First-principles data

According to HSE, C_i near SiO₂/4H-SiC on the polar (0001) and (0001̄) faces (model 3) (d = 0.6 Å into a-SiO₂ from interface 2, 4H-SiC C face (000-1) against SiO₂, charge +2 bonded to 1 C + 1 O, charge -2 bonded to 1 C + 1 H + 1 O + 1 Si) (remark: one site in one model) has a net spin moment (charge state 0) of 0.00 μB, a length of the C atom's shortest bond, to O (charge state 0) of 1.218 Å and an intrinsic atomic orbital (IAO) charge of the C atom (charge state 0) of 0.10 e. According to HSE, N on O's site with added H near the interface of amorphous SiO2 on amorphous InGaZnO4 (6.3 Å into the amorphous InGaZnO4 from interface 2) (remark: one site in one model; the passivant doesn't stay bonded at the defect) has a net spin moment (charge state +6) of 0.00 μB.